First-principles data

| compound | symmetry | theory | remark | formation energy [eV/atom] | experiment |
|---|---|---|---|---|---|
| Nb2TaMo3W3 | Cm | r2SCAN+D3(BJ) | doubtful: it includes the strain energy of another functional's geometry | -0.09 | - |
| In5Sn2 | C2/m, monoclinic | GGA-PBEsol | - | 0.00 | - |
| Cd3Mg2S4Se | Imm2, orthorhombic | r²SCAN | - | -1.05 | - |
| As2BGa | P3m1, trigonal | PET-OMat-S+D3(BJ) (machine-learned potential) | - | 0.07 | - |
| Al4Au4Sr3Y | Pm, monoclinic | MACE-MPA-0 (machine-learned potential) | - | -0.63 | - |
| Pb4SO7 | R3 | SevenNet-0 (machine-learned potential) | - | -0.66 | Pb4SO7 (phase not stated): formation enthalpy = -388.8 kcal/mol (298 K) |
| Y4HfRh5 | P4/mmm | r²SCAN | - | -0.90 | - |
| Sc2ZrN3 | Immm | GGA-PBEsol | - | -2.08 | - |